Simulation summary

With r²SCAN, we obtain for Na3HfF7 in Cm an average Bader charge of Na of 0.91 e, an average Bader charge of Hf of 2.91 e and an average Bader charge of F of -0.81 e.
Calculations on the strontium copper silicide Sr3Cu4Si2 in C2/m with r²SCAN yield an average Bader charge of Sr of 1.28 e, an average Bader charge of Cu of -0.55 e and an average Bader charge of Si of -0.82 e.